HISS run on substitutional Al at the In site with added H near the interface between amorphous Al₂O₃ and bixbyite In₂O₃(001), 3.7 Å into the bixbyite In2O3 from interface 1 (remark: one site in one model; shallow levels aren't counted) finished: most stable charge state from the valence-band maximum to the conduction-band minimum of bixbyite In₂O₃ = 1 e